Calculated properties

According to r2SCAN meta-GGA, the (Nb<sub>Hf</sub>–Va<sub>O</sub>) defect complex in m-hafnium oxide (charge +1, on the O site with 4 Hf at 2.14 to 2.25 Å, atom: Hf with 6 O at 2.04 to 2.20 Å, 2.2 Å from the defect) (remark: the vacancy's electrons may be shared out unevenly) has a ground-state partial charge on hafnium from Bader analysis of 2.49 e and a Δq<sub>Bader</sub>(Hf) relative to the pristine bulk of -0.16 e. According to r2SCAN+rVV10, the band of the O-H stretch of OH bonded to Si (2 modes per cell) at the reacting site before the step O-H* + O-Ru(C5H5)* → (O)2Ru* + CpH (earlier: RuCp2 binds at O-H and loses Cp as CpH) on amorphous SiO<sub>2</sub> slab bearing 4.1 OH per square nanometer of surface (A<sub>cell</sub> = 1.5 nm²) (remark: not checked against measurements; one small patch, and a learned potential made the glass) has an infrared intensity per cell for polarization perpendicular to the surface of 43 km/mol.